Simulation summary

- (101̄0)-oriented Sc₂InN₃ surface in P3̄m1, 11.2 Å thick: LDA (remark: doubtful: it includes the strain energy of another functional's geometry) surface formation energy 2.98 J/m^2
- Ga5AlP3As3 in P1, Ge substituting for As (next to 4 Ga), 1 in 9: PBEsol calculated largest spacing between adjacent energy levels near the Fermi level 0.816 eV, calculated HOMO-LUMO gap 0.000 eV
- HZO in P2₁: PW91 calculated Eg^dir 4.230 eV
- SiGe5N8 in Pm, neutral Cu interstitial, 28-atom cell, from the pure elements: r2SCAN defect formation enthalpy ΔHf 3.72 eV